Compound; Symmetry; Method; Magnetic moment per atom [μB per atom]
BaLu2Te4; Pnma, no. 62; r2SCAN; 0.00
YIrSi; Pnma; r2SCAN; 0.00
BaCu2Se2; Pnma; r2SCAN; 0.00
La2GeTe4; C2/m, no. 12; r²SCAN+rVV10; 0.00
AgHgSF; Pmma, no. 51; r2SCAN; 0.00
A15 V3Pt; -; OFR2; 0.00
URuSi; Pnma, no. 62; r2SCAN; 0.00
Sc2Si3; Fdd2; r2SCAN; 0.00
LaAg2Sb2; Cmcm, no. 63; r²SCAN+rVV10; 0.00
Sr3Ga3TaSi2O14; P321; r²SCANh; 0.00
CuIn3Sb2Te2; P-4m2, no. 115; HSE06+D3; 0.00
alpha-dicobalt silicide; -; r²SCAN+rVV10; 0.50